In experiments on Fe17Y2 (R-3m), the saturation moment per atom is 1.79 μB (Th2Zn17 type). Calculations on Th2Zn17-type Fe$_{17}$Y$_{2}$ with DFT (r2SCAN) yield a net spin moment of 2.26 μB per atom.